First-principles data

PdZr$_{2}$Ge$_{2}$(100) surface (P4/mbm), thickness t = 6.6 Å
functional: r2SCAN meta-GGA
remark: doubtful: the average over energy may be far from the value at the Fermi level itself, and can even change the other way
density of states within about 0.2 eV of the Fermi energy: 0.528 states/eV per atom

TaHfSe (P4/nmm), atomically thin sheet, 3-layer-thick film
functional: r2SCAN+D3(BJ)
density of states within about 0.2 eV of the Fermi energy: 0.559 states/eV per atom

Ir$_{5}$Cr(010) surface (Cmmm), thickness t = 5.7 Å
functional: DFT (PBEsol)
density of states within about 0.2 eV of the Fermi energy: 1.093 states/eV per atom
degree of spin polarisation around E$_{F}$: 15.96 %
maximum atom-resolved spin moment: 0.879 Bohr magnetons

Al$_{3}$NiRh$_{2}$(110) surface (P4/mmm), thickness t = 8.4 Å
functional: MS-B86bl
density of states within about 0.2 eV of the Fermi energy: 0.405 states/eV per atom

Sn$_{2}$Pd$_{4}$YMg(11$\bar{2}$0) surface (R$\bar{3}$m), thickness t = 6.9 Å
functional: DFT (PBEsol)
remark: doubtful
density of states within about 0.2 eV of the Fermi energy: 0.502 states/eV per atom

AgPt$_{2}$Mo (P4/mmm)
functional: HSE06 hybrid DFT
density of states within about 0.2 eV of the Fermi energy: 0.392 states/eV per atom
⟨v$_{F}$⟩: 6.840 10⁵ m/s

Pd$_{2}$PuSi$_{2}$(100) surface (I4/mmm), thickness t = 6.1 Å
functional: PBEsol+SOC
remark: not the ground state
density of states within about 0.2 eV of the Fermi energy: 1.674 states/eV per atom
maximum atom-resolved spin moment: 4.967 Bohr magnetons
largest orbital moment magnitude on any atom: 2.780 Bohr magnetons

PtIrBa$_{6}$(11$\bar{2}$0) surface (R$\bar{3}$), thickness t = 7.6 Å
functional: DFT (PBEsol)
density of states within about 0.2 eV of the Fermi energy: 0.989 states/eV per atom

Ti$_{2}$ZrTe$_{4}$ (C2/m)
functional: DFT-LDA
density of states within about 0.2 eV of the Fermi energy: 0.826 states/eV per atom

CeAgCd<sub>2</sub> (Fm-3m, no. 225)
functional: r2SCAN meta-GGA
density of states within about 0.2 eV of the Fermi energy: 1.518 states/eV per atom
⟨v$_{F}$⟩: 1.553 10⁵ m/s
degree of spin polarisation around E$_{F}$: 74.29 %
maximum atom-resolved spin moment: 0.732 Bohr magnetons

Sn$_{13}$Fe$_{2}$(100) surface (P$\bar{1}$), thickness t = 13.6 Å
functional: DFT-LDA
density of states within about 0.2 eV of the Fermi energy: 0.492 states/eV per atom

ordered PdTe$_{0.5}$SeS$_{0.5}$(100) surface (P2$_{1}$), thickness t = 12.2 Å
functional: r2SCAN meta-GGA
density of states within about 0.2 eV of the Fermi energy: 0.339 states/eV per atom

VTi (P4/nmm)
functional: TM
density of states within about 0.2 eV of the Fermi energy: 1.623 states/eV per atom
⟨v$_{F}$⟩: 2.813 10⁵ m/s

SnTe$_{2}$ (R$\bar{3}$m), atomically thin sheet, 2-layer-thick film
functional: DFT-LDA
density of states within about 0.2 eV of the Fermi energy: 0.635 states/eV per atom

Cu$_{5}$Ag$_{2}$ (R$\bar{3}$m)
functional: vdW-DF-cx
density of states within about 0.2 eV of the Fermi energy: 0.280 states/eV per atom

Sn$_{2}$V(11$\bar{2}$0) surface (P6$_{4}$22), thickness t = 11.3 Å
functional: HSE06 hybrid DFT
density of states within about 0.2 eV of the Fermi energy: 0.328 states/eV per atom
degree of spin polarisation around E$_{F}$: -52.76 %
maximum atom-resolved spin moment: 2.684 Bohr magnetons

Pd3Ag4 (Immm), (100) surface, 5.6 Å film
functional: HSE06 hybrid DFT
remark: doubtful
density of states within about 0.2 eV of the Fermi energy: 0.208 states/eV per atom

NiPtFeMo, (100) surface slab, film thickness ~7 Å
functional: r2SCAN meta-GGA
remark: doubtful
density of states within about 0.2 eV of the Fermi energy: 0.805 states/eV per atom
degree of spin polarisation around E$_{F}$: 0.02 %
maximum atom-resolved spin moment: 3.073 Bohr magnetons

TiBa$_{2}$Se$_{4}$ (I4/mmm)
functional: r2SCAN+SOC
density of states within about 0.2 eV of the Fermi energy: 0.078 states/eV per atom

V2GaC (P63/mmc), (10-10) surface, 5.0 Å film
functional: HISS
density of states within about 0.2 eV of the Fermi energy: 0.392 states/eV per atom

ZnRhHfSc(110) surface (P4mm), thickness t = 4.6 Å
functional: DFT (PBEsol)
density of states within about 0.2 eV of the Fermi energy: 1.028 states/eV per atom

InCuRhZr(110) surface (F$\bar{4}$3m), thickness t = 9.1 Å
functional: WC
density of states within about 0.2 eV of the Fermi energy: 0.717 states/eV per atom

Ni$_{3}$Pt$_{4}$W$_{2}$(100) surface (C2/m), thickness t = 8.1 Å
functional: r2SCAN meta-GGA
density of states within about 0.2 eV of the Fermi energy: 0.770 states/eV per atom

Cu$_{5}$Ge(100) surface (C2/m), thickness t = 7.6 Å
functional: DFT (PBEsol)
remark: doubtful
density of states within about 0.2 eV of the Fermi energy: 0.279 states/eV per atom